Calculated properties

When a neutral missing oxygen atom (v$_{\mathrm{O}}$) in LiOH [P4/nmm] (24-atom simulation cell, with respect to the elemental phases) is calculated with PBEsol+D3(BJ) (remark: doubtful: it includes the strain energy of another functional's geometry), the formation energy is 4.50 eV. When a neutral missing selenium atom (v$_{\mathrm{Se}}$) (site 1 of 3) in a sheet of Hf$_{3}$TiS$_{5}$Se$_{3}$ (36-atom simulation cell) is calculated with HISS (remark: doubtful), the electron affinity is 4.92 eV. When cubic BaSi$_{2}$(001) (15.0 Å thick film) is calculated with PBEsol, the work function is 3.36 eV. We ran PET-MAD-S 1.6 (machine-learned potential) on a bromine substitutional on sulfur (Br$_{\mathrm{S}}$) (site 1 of 2) in SnPtS$_{2}$Te$_{2}$ [P3m1] (1/8 substitution) (remark: doubtful: it includes the strain energy of another functional's geometry) and found that its substitution energy is 0.00 eV. When Ca$_{4}$Sn$_{2}$S$_{3}$O$_{5}$ [Pm] is calculated with MACE-MPA-0 (machine-learned potential), the elastic Debye temperature is 395.2 K. We ran vdW-DF3-opt1 on Ti$_{4}$GaGeN$_{2}$(11-20) [P-6m2] (4.5 Å thick film) (remark: doubtful: it includes the strain energy of another functional's geometry) and found that its surface energy is 2.28 J/m2. We ran rVV10 on a two-dimensional (2D) nanosheet of VSn$_{3}$S$_{3}$Se$_{5}$ [Pm] (1-layer) and found that its work function is 5.71 eV. When RbLiSnF$_{6}$ [P312] is calculated with HSE06, the calculated smallest direct gap is 8.045 eV. When Co$_{2}$Cu$_{3}$Al$_{2}$(11-20) [R3m] (5.2 Å thick film) is calculated with PBEsol, the work function is 4.28 eV. We ran PBEsol on HfTa$_{2}$N(100) [P4/nmm] (8.1 Å thick film) and found that its work function is 3.70 eV. We ran HSE06 on a film with its surfaces parallel to the (101) planes of MnFe$_{2}$Al$_{3}$ (slab thickness ca. 8 Å, Miller indices {310} in the underlying cubic lattice, Cd substitution at the outermost Al positions) and found that its calculated band gap is 0.00 eV. We ran r²SCAN on Pb substituting for Mg in CaMg2Pd9 [P4/mmm] (1 in 4) and found that its lattice constant a is 4.033 Å, its lattice constant c is 11.94 Å, its mean distance from the doped site to its 12 nearest neighbours is 2.841 Å and its change in volume per atom is 1.952 %.